First-principles data

PBEsol run on monoclinic Hf2ZrSnO8 (Pm) (remark: doubtful) finished: hole mass (harmonic mean over directions) = 1.293 m_e